{"compound": "Ti4MoSi3", "space_group": "Cmmm", "system": "neutral Si-on-Mo antisite, 32-atom cell", "method": "r2SCAN meta-GGA", "avg. 1NN radial relaxation around the defect (+ outward, − inward) [Å]": -0.014, "maximum host-atom displacement [Å]": 0.209}
{"compound": "BiSbSeTe2", "space_group": "P2/m, No. 10", "method": "r²SCAN+D3(BJ)", "mean atomic volume [Å^3/atom]": 32.0}
{"compound": "AgCuNiSn", "space_group": "R-3m, No. 166", "system": "neutral vacant Sn site (next to 6 Cu and 2 Ni), 32-atom simulation cell", "method": "HSEsol", "average DOS within approximately ±0.4 eV of the Fermi level [states/eV per atom]": 0.294}
{"compound": "Zr4TiZn5", "space_group": "P4/mmm", "method": "r2SCAN meta-GGA", "enthalpy of formation [eV atom⁻¹]": -0.30}
{"compound": "Fe2Ir5Ni2", "space_group": "C2/m", "system": "(100) surface, 10.5 Å film", "method": "r2SCAN meta-GGA", "remark": "not the ground state", "surface energy σ [J m-2]": 3.20}
{"compound": "Co4PtNi3", "space_group": "Pmma, No. 51", "system": "neutral vacant Co site (site 2 of 2), 32-atom simulation cell", "method": "DFT (PBEsol)", "average DOS within approximately ±0.4 eV of the Fermi level [states/eV per atom]": 1.116, "spin polarization near EF [%]": -65.31, "net spin magnetization integrated over the cell [Bohr magnetons]": 35.53, "maximum local spin moment [Bohr magnetons]": 1.819}
{"compound": "ScPdNiGa", "space_group": "F-43m, No. 216", "system": "Hf substitutional on Sc, 1/8 substitution", "method": "r2SCAN meta-GGA", "average DOS within approximately ±0.4 eV of the Fermi level [states/eV per atom]": 0.559}
{"compound": "Sr2Sn2Bi", "space_group": "Cmmm", "system": "(110) surface, 13.1 Å film", "method": "v2-sregTM", "average DOS within approximately ±0.2 eV of the Fermi level [states/eV per atom]": 0.419}